Simulation summary

IrRu (P-3m1, No. 164); PBEsol; bulk resistivity at room temperature 8.1 μΩ-cm
rock salt magnesium selenide; PBE; elastic stiffness coefficient c44 42.32 GPa; polycrystalline Poisson's ratio ν (Hill average) 0.222; longitudinal wave velocity of the polycrystalline aggregate 5.324 km s⁻¹; polycrystalline transverse sound velocity 3.183 km s⁻¹; θ_D^el 380.8 K
Al2CuAg (Fm-3m, No. 225); PET-OMAD-S (machine-learned potential) (remark: doubtful: the cell is unstable against strain in DFT); elastic stiffness coefficient c11 87.16 GPa; elastic stiffness coefficient c12 114.0 GPa; elastic stiffness coefficient c44 28.70 GPa
CaF2-type Ga2Pt, at 6 GPa; PBEsol; lattice parameter a 5.842 Å; theoretical density 11.14 g/cm^3; nearest-neighbor distance averaged over all atoms 2.530 Å; shortest bond length from Ga to its first coordination sphere 2.530 Å; longest center-to-vertex distance in the Ga coordination polyhedron 2.530 Å; volume change -4.006 %; vs experimental value: Ga2Pt (fluorite, Fm-3m) at ambient pressure: a = 5.92 Å (298 K)